Calculated properties

low-density amorphous InGaZnO4 (5.53 g/cm³), 96 O atoms, quenched structure 1, no defects by r²SCAN (remark: not checked against measurements; a learned potential made the glass) -> initial-state contribution to the oxygen 1s binding-energy shift, averaged over the 3 sites bonded to 3 indium and 1 gallium atoms and referenced to the average of all oxygen sites 0.00 eV, initial-state contribution to the oxygen 1s binding-energy shift, averaged over the 7 sites bonded to 3 indium and 1 zinc atoms and referenced to the average of all oxygen sites -0.04 eV, initial-state contribution to the oxygen 1s binding-energy shift, averaged over the 10 sites bonded to 1 indium and 2 gallium atoms and referenced to the average of all oxygen sites 0.04 eV, average initial-state O 1s binding energy shift of the 5 atoms coordinated by 1 In, 2 Ga and 1 Zn relative to the overall O average 0.43 eV, average initial-state O 1s binding energy shift of the 17 atoms coordinated by 1 In, 1 Ga and 1 Zn relative to the overall O average -0.31 eV, average initial-state O 1s binding energy shift of the 7 atoms coordinated by 1 In, 1 Ga and 2 Zn relative to the overall O average 0.12 eV